r²SCAN ΔSCF on r²SCAN+rVV10 geometries predicts that a Cl atom (bonded to Si and Co of the surface) of reacted InCl3 (split into Cl2In (on Co and Si) and Cl (on Co and Si)) on adsorbate-free CoSi2(111) cut to expose an intact Si-Co-Si sandwich layer (at a coverage of 0.91/nm²) (remark: not checked against measurements; other products may be lower) has a core-level Cl 2p3/2 binding-energy shift (relative to Cl bonded to In in gaseous InCl3, after adding the adsorbate-free surface's work function) of -1.85 eV, an initial-state part of the Cl 2p3/2 shift (relative to Cl bonded to In in gaseous InCl3, after adding the adsorbate-free surface's work function) of 0.91 eV and a final-state (screening) part of the Cl 2p3/2 shift (relative to Cl bonded to In in gaseous InCl3, after adding the adsorbate-free surface's work function) of -2.76 eV.
harmonic transition-state theory on optB88-vdW//rev-vdW-DF2 predicts that the elementary step NH3* → NH2* + H* at the Al/Sc-terminated (111) surface of Al3Sc (remark: the same calculation in rev-vdW-DF2 missed its lab check on barriers) has a log10 of the forward rate constant in s⁻¹ (200 °C) of 0.4, a log10 of the forward rate constant in s⁻¹ (300 °C) of 2.4, a log10 of the forward rate constant in s⁻¹ (400 °C) of 3.8, a log10 of the backward rate constant in s⁻¹ (300 °C, per site at unit coverages) of -1.9 and a log10 of the reaction probability per collision from the gas (300 °C) of -4.2.
GGA-PBEsol predicts that perovskite (SrTiO3)_8 containing 1 Sr-site La and 1 O-site N (most favorable arrangement found, cell and ions relaxed, space group P1, referred to pseudo-cubic axes a ≤ b ≤ c) (remark: not checked against measurements) has a lattice constant a of 3.876 Å, a lattice constant b of 3.881 Å, a lattice constant c of 3.926 Å, a volume per formula unit of 59.06 Å³, a mean bond angle at the anions that join octahedra of 168.7 degrees and a largest deviation of a cell angle from 90° of 0.1 degrees.
optB88-vdW//rev-vdW-DF2 predicts that an overlayer of SiH on Si-terminated Mo5Si3(110) (slab cell with a surface area of 1.01 nm²) (remark: not checked against measurements; at best metastable in rev-vdW-DF2; lies above a mixture of thinner and denser layers in rev-vdW-DF2) has a mean formation energy per adsorbate (14.9 per nm², against SiH4(g) and H2(g)) of 0.21 eV.
DD-RSH-CAM predicts that phosphorus on the fluorine site in alpha-calcium fluoride has a distance from the P atom to its nearest neighbour, Ca (charge -2) of 2.54 Å and a displacement of the P atom from the lattice site (charge -2) of 0.69 Å.
scalar-relativistic LDA gives an isolated neutral Ne–Co atom pair (CM-frame energies, classical scattering off the repulsive wall of the lowest electronic state found) (remark: not checked against measurements) a momentum-transfer cross section (at 100 eV) of 2.47 Å², a momentum-transfer cross section (at 300 eV) of 1.39 Å², a momentum-transfer cross section (at 1000 eV) of 0.665 Å² and a momentum-transfer cross section (at 3000 eV) of 0.308 Å².
DD-RSH-CAM predicts that bromine on the germanium site in zincblende Ge0.5Si0.5 (space group F-43m) (remark: a lower state may be missing; not converged with the cell's size; a charge may not be stable) has a transition level above valence band (0/-1) of 0.91 eV and a transition level below conduction band (0/-1) of 0.10 eV.
RPBE ΔSCF on r²SCAN+rVV10 geometries predicts that a C atom (bonded to 3 F and C; one of 2 alike) of gaseous (hexafluoroacetylacetonato)(vinyltrimethylsilane)copper (Cu(hfac)(vtms)) (isolated molecule) (remark: its lab check passed, but lacked some of these elements) has a core-level C 1s binding energy (from the vacuum level, calibrated to one measured line) of 297.70 eV and a core-level C 1s binding-energy shift (relative to C bonded to 4 H in gaseous CH4) of 6.86 eV.
ωB97X-D3(BJ) gives gaseous NiMe2 (name: dimethylnickel) (remark: a ground state's spin is unsure) a Ni-C distance (center to ligand) of 1.948 Å and a C-Ni-C angle of 140 degrees.
rev-vdW-DF2 predicts that CH3C(CH)N* → CH3CN* + CH* on W(110) (remark: this method missed its lab check) has an activation barrier from the adsorbed reactant of 0.64 eV.
ωB97M-V//PBE0-D3(BJ) predicts that the gas-phase reaction SnBr4 + H2S → SnBr3(SH) + HBr (remark: not checked against measurements; the barrier from the reactants' complex may be much higher) has an activation enthalpy at 298 K (one step, from separated reactants) of 90.0 kJ/mol, a Gibbs energy of activation at 298 K and 1 bar (one step, from separated reactants) of 131 kJ/mol, a Gibbs energy of activation at 500 K and 1 bar (one step, from separated reactants) of 159 kJ/mol and a Gibbs energy of activation at 700 K and 1 bar (one step, from separated reactants) of 186 kJ/mol.
r²SCAN+rVV10 gives a freestanding (100)-oriented antipolar Pbca HfO2 thin film with a thickness of 6 cation layers (indexing cell: 10.0 × 5.2 × 5.0 Å, adsorbate: O (as peroxide), coverage per face: 2 O per 26 Å² cell) (remark: the same calculation in HSE06 missed its lab check; the k-mesh can miss a band edge) an ionisation energy (from the bulk band edge, face with the higher vacuum level) of 9.71 eV and an ionisation energy (from the bulk band edge, face with the lower vacuum level) of 8.39 eV.